| compound | space group | system | theory | calculated band gap [eV] |
|---|---|---|---|---|
| CoPt2Ni9 | P-3m1, trigonal | (0001) in-plane biaxial strain of +1% | SOGGA11 | 0.00 |